DFT results

At the r2SCAN level, Ca on Hf's site in HfO2 (P42/nmc) shows a r_min(Ca–O), charge state q = 0 of 2.25 Å and a Ca dopant offset from the lattice site at q = 0 of 0.04 Å.